DFT results

At the r2SCAN+rVV10 level, Im-3m Mo(110) deposited on R3m InSe(0001) (remark: this method failed a lab check: work of separation) shows a work of separation of 1.58 J m-2.
According to r2SCAN, YCuAl [P-62m] has a volume per atom of 19.0 A^3/atom.